Computed values

1. germanium diiodide (P6$_{3}$/mmc), temperature: 600, bands: hse06, carriers: electrons, doping: 19: perturbation theory (r2SCAN) electronic permittivity, as AMSET was given it 6.8